Q: What does PBE give for a neutral silicon antisite on the carbon site (3-fold site) in WSiC₂ (P6₃mc) (pure-element reservoirs, 32-atom supercell)?
A: The defect formation energy is 2.63 eV.

Q: What does r²SCAN give for MgZn₂Te₃ (Cm)?
A: The lattice constant a is 16.36 Å, the lattice constant b is 4.393 Å and the lattice constant c is 10.52 Å.